First-principles data

Crystal  Space group  System  Functional  Remark  Result
monoclinic MoO2  P21/c  (10-1) surface  r²SCAN  on (10−1), next to Mo and O  dissociative adsorption barrier of gas-phase H2 (r2SCAN) 0.21 eV; energy barrier for H2 dissociation from the molecularly adsorbed state (r²SCAN) 0.50 eV; r2SCAN saddle-point energy for H2 dissociation 0.21 eV; final-state energy for H2 dissociation onto adjacent sites (r2SCAN) -0.28 eV
Li10 Mg4 O9 (301)  #137  -  r²SCAN  on (301), nearest to Li and O  dissociative adsorption barrier of gas-phase H2 (r2SCAN) 0.25 eV; energy barrier for H2 dissociation from the molecularly adsorbed state (r²SCAN) 0.33 eV; r2SCAN saddle-point energy for H2 dissociation 0.25 eV
Cu5 Hf8 Pb2 (001)  #139  -  r²SCAN  on the Hf side of (001), nearest to Hf  dissociative adsorption barrier of gas-phase H2 (r2SCAN) 0.04 eV
Co3 Cu1 Ga4 (10-11)  #146  -  r²SCAN  on the CoGa side of (10−11), with the saddle 0.40 eV below the gas  dissociative adsorption barrier of gas-phase H2 (r2SCAN) 0 eV
In3 N4 Ta9 (0001)  #193  -  r²SCAN  on (0001), next to In  dissociative adsorption barrier of gas-phase H2 (r2SCAN) 1.04 eV; r2SCAN saddle-point energy for H2 dissociation 1.04 eV; final-state energy for H2 dissociation onto adjacent sites (r2SCAN) 0.43 eV
C31 Zr32 (100)  #221  -  the study of a molecule's splitting in DFT (r2SCAN, on a path from the gas that only a learned potential relaxed)  on the Zr8C7 side of (100)  dissociative adsorption barrier of gas-phase H2 (r2SCAN) 0 eV
CoGa2  P4/mmm  (100) surface  r²SCAN  on (100), nearest to Co  dissociative adsorption barrier of gas-phase H2 (r2SCAN) 0.38 eV; final-state energy for H2 dissociation onto adjacent sites (r2SCAN) -0.41 eV
Mg1 Rh1 Si1 (101)  #62  -  r²SCAN  on (101), nearest to Rh  dissociative adsorption barrier of gas-phase H2 (r2SCAN) 0.19 eV; final-state energy for H2 dissociation onto adjacent sites (r2SCAN) -0.62 eV
As4 In1 Th5 (10-110)  #166  -  r²SCAN  on (1 0 −1 10), next to Th  dissociative adsorption barrier of gas-phase H2 (r2SCAN) 0.05 eV; energy barrier for H2 dissociation from the molecularly adsorbed state (r²SCAN) 0.22 eV; r2SCAN saddle-point energy for H2 dissociation 0.05 eV
Ba1 O3 Ta1 (100)  #221  -  r²SCAN  on (100), with the saddle 0.21 eV below the gas  dissociative adsorption barrier of gas-phase H2 (r2SCAN) 0 eV
Al1 In1 Pd4 (010)  #26  -  r²SCAN  on (010), next to Pd  dissociative adsorption barrier of gas-phase H2 (r2SCAN) 0.09 eV; energy barrier for H2 dissociation from the molecularly adsorbed state (r²SCAN) 0.27 eV; r2SCAN saddle-point energy for H2 dissociation 0.09 eV; final-state energy for H2 dissociation onto adjacent sites (r2SCAN) -0.54 eV
Mo3 Te8 W3 (01-12)  #148  -  r²SCAN  on (01−12), next to Mo  dissociative adsorption barrier of gas-phase H2 (r2SCAN) 0.28 eV; energy barrier for H2 dissociation from the molecularly adsorbed state (r²SCAN) 0.81 eV; r2SCAN saddle-point energy for H2 dissociation 0.28 eV
O3 Pb2 Ra3 (001)  #129  -  r²SCAN  on the first side of (001), with the saddle 0.02 eV below the gas  dissociative adsorption barrier of gas-phase H2 (r2SCAN) 0 eV
ZrAs  Fm-3m  (100) surface  r²SCAN  on (100), next to Zr  dissociative adsorption barrier of gas-phase H2 (r2SCAN) 1.22 eV; energy barrier for H2 dissociation from the molecularly adsorbed state (r²SCAN) 1.40 eV; r2SCAN saddle-point energy for H2 dissociation 1.22 eV; final-state energy for H2 dissociation onto adjacent sites (r2SCAN) 1.09 eV
Bi4 Cu1 Mg2 Ni1 Sm2 (11-20)  #156  -  r²SCAN  on (11−20)  dissociative adsorption barrier of gas-phase H2 (r2SCAN) 0 eV
Hg4 Mg8 O11 Ti8 (0001)  #164  -  r²SCAN  on (0001), next to Hg  dissociative adsorption barrier of gas-phase H2 (r2SCAN) 2.04 eV; r2SCAN saddle-point energy for H2 dissociation 2.04 eV; final-state energy for H2 dissociation onto adjacent sites (r2SCAN) 1.74 eV